Calculated properties

| Crystal | Space group | Method | Remark | Mo2CrN3–Mo2AlN3 mixing energy (R32 endmembers as reference) [meV atom⁻¹] |
|---|---|---|---|---|
| Mo4AlCrN6 | R3 | DFT (PBEsol) | doubtful: the cell and its end members may not have kept one structure | -6.470 |